First-principles data

* Mn23B2C4 (Imm2), (110) surface: r2SCAN meta-GGA surface energy 1.7 J/m²
* Mn₃AlB₄ (No. 47): r2SCAN meta-GGA density 5.47 g/cm³, cohesive energy 5.14 eV/atom, states at Fermi level 0.309 per eV per atom
* Al₂Ge₃O₉ (No. 2): derived from a search for surface states (r2SCAN) (remark: may differ on a face or cut of like energy) share of the crystal's semilocal gap that the face keeps 63 %
* A15 Mo₃Ir: r2SCAN meta-GGA net magnetic moment 0.0 μB per atom